First-principles data

According to RPBE ΔSCF on r²SCAN+rVV10 geometries, a surface Ru atom (bonded to 9 Ru, and to C and Cr of the adsorbate; level with the adsorbate-free surface's top heavy atom) beside reacted Cr(CO)6 (split into C4CrO4 (on Ru) and 2 × CO (on Ru)) on adsorbate-free Ru(0001) (surface coverage 0.99 nm⁻²) (remark: its lab check passed, but had no case like this; other products may be lower) has a Ru 3d5/2 BE (vs. E<sub>F</sub>, one-point calibration to experiment) of 279.85 eV and a Ru 3d5/2 binding energy shift relative to the substrate peak of -0.14 eV.